{"compound": "a 4-atom In cluster on Ir(111)", "system": "unreacted with the surface", "method": "RPBE", "remark": "the same calculation in r2SCAN+rVV10 missed its lab check; a larger cell may hold a lower, longer shape", "energy change on going from the flat-lying to the heaped or upright form [eV]": 0.72}
{"compound": "SiO2(101) (α-cristobalite, single SiOH: 4.9 nm⁻²)", "system": "C atom (in C10H10O3Y; bonded to H, O and 2 C; one of 2 alike) of the adsorbed product of the step O-Y(C5H5)2* + O3 → O-Y(C5H5)(C5H5O3)* (earlier: YCp3 binds at O-H and loses Cp as CpH), adsorbed at a surface density of 0.61 × 10¹⁴ per cm²", "method": "PBEsol ΔSCF on r2SCAN+rVV10 geometries", "remark": "not checked against measurements; the product may have lower forms", "core-level C 1s binding-energy shift (relative to C bonded to H, 2 C and Y in gaseous YCp3) [eV]": 1.94}
{"compound": "ZB gallium arsenide", "system": "complex of an As-site vacancy and a substitutional Cu impurity at the Ga site (VAs–CuGa), charge -1, atom: As with 1 Cu at 2.30 Å and 3 Ga at 2.41 to 2.43 Å, 2.3 Å from the defect", "method": "PBEsol ΔSCF on r2SCAN geometries", "remark": "such values missed their lab check; one k-point can split like atoms by about 0.3 eV", "As 3d core-level shift relative to the perfect crystal [eV]": -0.65}
{"compound": "strontium and niobium co-doped tetragonal-phase HfO2 (P42/nmc), at 3.12% and 6.25% of cation sites, respectively", "system": "zero stress, one Hf29Nb2SrO64 special quasirandom structure (SQS)", "method": "GGA-PBEsol", "remark": "the same calculation in r2SCAN+rVV10 missed its lab check; the tetragonal cell is distorted, and is tetragonal only on average", "orientationally averaged static dielectric constant, clamped cell": 31.2, "lowest principal static dielectric constant at constant strain": 24.4, "intermediate principal low-frequency dielectric constant at constant strain, ionic plus electronic": 32.9, "highest principal component of the static clamped-strain permittivity": 36.4}
{"compound": "diamond-cubic Ge", "space_group": "Fd-3m", "system": "Al on Ge's site next to C on Ge's site, at the measured lattice, charge -1, C3v symmetry, local vibrational mode: the highest of 4, mainly a stretch of Al-C", "method": "HSE", "harmonic frequency calculated in the 64-atom host supercell with one k-point [1/cm]": 598}
{"compound": "p(2×2) asymmetric-dimer model of clean Si(100)", "system": "one impact of a neutral 25 eV Cl atom, normal incidence, impact parameters 1.79 Å to top-layer Si and 0.84 Å to Si at depth 1.4 Å, slab at 0 K, depth measured from the topmost host atom, positive inward", "method": "r2SCAN molecular dynamics", "remark": "one trajectory, not a mean", "kinetic energy (KE) of the substrate atoms at a simulation time of 0.8 fs [eV]": 0.00, "kinetic energy (KE) of the substrate atoms at a simulation time of 6.1 fs [eV]": 0.00, "kinetic energy (KE) of the substrate atoms at a simulation time of 11.3 fs [eV]": 0.02, "kinetic energy (KE) of the substrate atoms at a simulation time of 16.5 fs [eV]": 0.06, "kinetic energy (KE) of the substrate atoms at a simulation time of 21.6 fs [eV]": 0.10, "kinetic energy (KE) of the substrate atoms at a simulation time of 27.2 fs [eV]": 1.03}
{"compound": "Ru", "space_group": "P63/mmc", "system": "cleavage through a sheet of Co on Ru sites in the (0001) plane, 3.95 Co per nm² or 1 per 4 primitive cells of the plane, neutral cell, cut between atomic planes 2.13 Å apart", "method": "RPBE on rescaled r2SCAN geometries", "remark": "not checked against measurements; may be of another magnetic state", "relaxed cleavage energy (sum over both faces) [J/m^2]": 4.71}
{"compound": "hydroxylated α-Al2O3(0001), with 15.3 bridging OH per nm²", "system": "C atom (in a molecule with no bond to the surface; bonded to 2 H, C and Ru; one of 2 alike) of intact adsorbed (2,4-dimethylpentadienyl)(ethylcyclopentadienyl)ruthenium, coverage 0.73 per nm²", "method": "HSE06 ΔSCF on r2SCAN+rVV10 geometries", "remark": "not checked against measurements", "core-level C 1s binding-energy shift (relative to C bonded to 2 H, C and Ru in gaseous Ru(EtCp)(dmpd)) [eV]": -1.04}
{"compound": "S added to a regular As-As bond near the interface of Al2O3 on the As-terminated (001) face of In0.5Ga0.5As", "system": "1.2 Å into the In0.5Ga0.5As from its upper (001) interface with Al2O3, arsenic-terminated (interface 1)", "method": "HSE", "remark": "one site in one model; one charge is only metastable; the passivant doesn't stay bonded at the defect; includes a wider rearrangement of the stack; this method missed its lab check", "(+2/+1) charge transition level above the VBM of In0.5Ga0.5As [eV]": -0.27, "(0/-1) charge transition level above the VBM of In0.5Ga0.5As [eV]": 1.05, "(0/-2) charge transition level above the VBM of In0.5Ga0.5As [eV]": 0.86}
{"compound": "rock-salt magnesium oxide", "system": "substitutional vanadium impurity at the Mg site, charge +2, spin 1/2, about D4h symmetry, nucleus: O with 1 V at 1.90 Å and 5 Mg at 2.16 to 2.37 Å, 1.9 Å from the atom with the most spin, mean of 2 alike", "method": "HSE", "¹⁷O principal hyperfine coupling constant (smallest in magnitude) [MHz]": 2.28, "¹⁷O A-tensor eigenvalue of intermediate magnitude [MHz]": 2.91, "¹⁷O HFC principal value Aii (greatest in magnitude) [MHz]": 2.91, "core contribution to the ¹⁷O Fermi contact term [MHz]": -3.93}
{"compound": "pristine monoclinic HfO2(-111)", "system": "F atom (in F4W; bonded to W; F-W 1.84 Å) of the adsorbed product of the step WF5* → WF4* + F* (earlier: WF6 dissociates at its bond to F), adsorbed at a surface density of 0.76 × 10¹⁴ per cm²", "method": "r2SCAN on r2SCAN+rVV10 geometries", "remark": "the product may have lower forms", "net Bader charge of the fluorine atom in the ground state [e]": -0.61, "Q_Bader of F (final state, incl. core-hole charge) [e]": 0.05, "screening electrons gained by the adsorbate with the core hole (Bader count, which overstates charge transfer)": 0.34}
{"compound": "perovskite GdScO3", "system": "(111) film at -2% biaxial strain, space group P21/c, pseudocubic axes a ≤ b ≤ c", "method": "LDA", "remark": "the same calculation in PBEsol on the r2SCAN+rVV10 structure missed its lab check", "optical dielectric constant ε_opt (E ∥ a)": 4.69, "electronic dielectric constant ε∞ along b": 4.98, "high-frequency relative permittivity parallel to the c axis": 4.98}
{"compound": "the gas-phase reaction InMeCl2 → InCl2 + Me", "method": "a collision-limit estimate on r2SCAN-D4//PBE0-D3(BJ)", "remark": "not checked against measurements", "common logarithm of an upper bound on the high-pressure-limit rate constant in s⁻¹ at 200 °C": -8.5, "common logarithm of an upper bound on the high-pressure-limit rate constant in s⁻¹ at 300 °C": -3.9, "common logarithm of an upper bound on the high-pressure-limit rate constant in s⁻¹ at 400 °C": -0.7}
{"compound": "interstitial Re in amorphous Ni50Ta50", "system": "inserted into the largest voids, then relaxed, average over sites", "method": "r²SCAN", "remark": "a learned potential made the glass", "QB(Re), relaxed site [e]": -0.98, "Bader volume of Re at rest [Å³]": 18.8, "magnetic moment on Re at its relaxed site [Bohr magnetons]": 0, "nearest-neighbor distance of Re in the relaxed structure [Å]": 2.47}
{"compound": "amorphous In-Ga-Zn oxide (In:Ga:Zn = 1:4:1)", "system": "O atom (bonded to 1 In and 2 Ga; to 2 In and 2 Ga without the defect; 3.82 Å from the defect) at interstitial H (charge -1; as a hydroxyl; nearest metals Ga at 2.3 Å, Ga at 2.5 Å, Ga at 2.5 Å, Ga at 2.6 Å and Ga at 2.7 Å)", "method": "HSE06 on r2SCAN geometries", "remark": "such values missed their lab check; a learned potential made the glass; it may ionize in a larger cell; metals trap two of the electrons, and in HSE06 such forms are almost never as stable as charge +1", "NQCC C_Q for ¹⁷O [MHz]": 5.46}
{"compound": "CF3CO/Rh(100) adsorption system", "method": "rev-vdW-DF2", "Bader charge on the adsorbate (net) [e]": -0.68, "adsorption-induced work function change at a coverage of one adsorbate per 1.16 nm² [eV]": 0.37, "ω_max of the adsorbate (harmonic) [1/cm]": 1153}